DFT results

| compound | space group | system | method | result | observed |
|---|---|---|---|---|---|
| epsilon-W2C | - | +1.2% biaxial strain in the (10-10) plane | r²SCAN | lattice constant c 4.806 Å; density 16.55 g/cm³; mean distance to the nearest neighbour 2.110 Å; shortest distance from C to its first shell of neighbours 2.102 Å; longest distance from C to its first shell of neighbours 2.142 Å; strain normal to the (10-10) plane -0.991 % | unstrained W2C (hexagonal): density 17.3 g/cm³ (theoretical (fully dense), approximate); unstrained W2C (ε-Fe2N type, P-31m): a = 5.184, c = 4.721 Å (powder, quenched from 2370-2670 K, neutron diffraction) |
| potarite (PdHg) | P4/mmm | - | GGA-PBE | lowest optical phonon at the zone centre (negative if imaginary) 110.5 cm⁻¹ | - |